crystal & space group & system & functional & remark & result \\
\hline
La2InGe & Amm2 & (010) surface, 6.9 Å film & PBEsol & doubtful: the cell's symmetry or starting geometry may have kept it from a lower structure & DOS within ~0.2 eV of E$_F$ 1.427 states/eV per atom \\
tetragonal Ti$_2$CoZn & P4/mmm & Ni$_\text{Zn}$ center, 1 in every 8 substituted & PET-OMat-S (machine-learned potential) & - & ΔE$_{sub}$ -0.20 eV \\
monoclinic TiSe$_2$ & C2/m & Ta$_\text{Ti}$ center, 1 in every 12 substituted & HSEsol & - & DOS within ~0.4 eV of E$_F$ 0.237 states/eV per atom \\
Ba3SrCa2 & P4/mmm & - & r²SCAN & - & formation enthalpy 0.03 eV/atom \\
(11$\bar{2}$0) trigonal Cu$_2$Al$_3$ surface & P$\bar{3}$m1 & 6.1 Å thick & HISS & - & WF 4.67 eV \\
tetragonal VAgGa & P4/nmm & Ta$_\text{V}$ center, 1 in every 8 substituted & HSE06 & - & DOS within ~0.4 eV of E$_F$ 0.312 states/eV per atom \\
(10$\bar{1}$0) rhombohedral SrMgPd$_2$ surface & R$\bar{3}$m & 7.8 Å thick & PBEsol & - & surface energy per unit area 1.00 J m-2 \\
(1 0 1) tetragonal Ti$_5$Co$_4$Cu surface & P4/mmm & 11.5 Å thick & r²SCAN+rVV10 & doubtful & DOS within ~0.2 eV of E$_F$ 0.656 states/eV per atom; near-E$_F$ spin polarization 32.06 %; highest spin magnetic moment among all atomic sites 1.427 μ_B \\
(10$\bar{1}$0) rhombohedral Cs$_4$BeP$_2$ surface & R$\bar{3}$m & 5.2 Å thick & PBEsol & doubtful: the gap is so narrow that the bands may be crossed or inverted & computed bandgap 0.12 eV \\
trigonal LiLuTe$_2$ & P$\bar{3}$m1 & V$_\text{Li}^{0}$ center, 36-atom host supercell & r²SCAN & - & average outward movement of the atoms coordinating the defect site 0.002 Å; largest atomic shift in the host crystal 0.079 Å \\
(0 1 0) monoclinic Ca$_2$N$_2$S surface & C2/c & 3.9 Å thick & r²SCAN & - & surface energy per unit area 0.78 J m-2 \\
monoclinic CaFeO$_2$Cl & C2/m & Ca$_\text{Fe}^{0}$ center, 30-atom host supercell & r²SCAN & not the ground state & total magnetization of the cell 24 μ_B; highest spin magnetic moment among all atomic sites 3.923 μ_B \\
monoclinic Pb$_7$S$_2$Se$_5$ & C2/m & V$_\text{Pb}^{0}$ center (site 1 of 4), 42-atom supercell, referenced to the pure elements & vdW-DF3-opt1 & doubtful: it includes the strain energy of another functional's geometry & energy of formation 2.44 eV \\
(1 0 0) orthorhombic VCoGe surface & Pnma & 11.9 Å thick & PET-OMAD-S (machine-learned potential) & - & surface energy per unit area 2.34 J m-2 \\
hexagonal La$_2$LuScO$_6$ & P$\bar{6}$m2 & Cl$_\text{O}$ center (next to 3 Lu), 1 in every 24 substituted & r²SCAN & doubtful: the cell, or its vacuum, may be too small for this result & computed largest E$_g$ near the Fermi energy 1.830 eV; computed highest occupied to lowest unoccupied eigenvalue gap 1.290 eV \\
Sr2LuNbO6 & P21/c & (010) surface, 11.6 Å film & MACE-MPA-0 (machine-learned potential) & - & surface energy per unit area 1.10 J m-2 \\
triclinic GaB$_4$AsP$_3$Sb & P1 & - & HSE06 & - & computed bandgap 1.62 eV \\
monoclinic Ba$_2$SrMg$_3$O$_6$ & C2 & - & rigid-ion Morse (force field) & - & G$_{VRH}$ 25.17 GPa; E$_{VRH}$ 67.41 GPa; maximum phonon frequency at Γ (simulation cell) 676.4 cm^-1; excess enthalpy over a mechanical mixture of P3121 BaMgO$_2$ and P3121 SrMgO$_2$ -0.714 meV/atom; ν$_H$ 0.339; speed of sound (longitudinal, polycrystalline) 4.851 km/s \\
monoclinic CaLa$_2$Se$_4$ & P2/m & V$_\text{La}^{0}$ center (site 2 of 2), 28-atom supercell, referenced to the pure elements & PET-OMat-S (machine-learned potential) & - & energy of formation 7.99 eV \\
(1 1 0) cubic MnFe$_2$Ga surface & Fm$\bar{3}$m & 7.9 Å thick & PBEsol & not the ground state & surface energy per unit area 2.73 J m-2 \\
monoclinic Sr$_2$LaInTe$_4$ & P2/m & In$_\text{Te}^{0}$ center (next to 2 In, 1 La and 3 Sr), 32-atom supercell, referenced to the pure elements & HSE06 & doubtful: it includes the strain energy of another functional's geometry & energy of formation 3.77 eV \\
monoclinic RaPtBr$_2$Cl$_4$ & C2 & - & HSE06 & - & excess enthalpy over a mechanical mixture of R$\bar{3}$m RaPtCl$_6$ and R$\bar{3}$m RaPtBr$_6$ 5.009 meV/atom \\
(1 0 0) tetragonal UAsS surface & P4/nmm & 3.8 Å thick & PBEsol+SOC & - & net spin moment 0.24 μB per atom \\
(11$\bar{2}$0) trigonal Ga$_3$N$_2$P surface & P3m1 & 8.5 Å thick & PBEsol & - & electron affinity χ 4.46 eV \\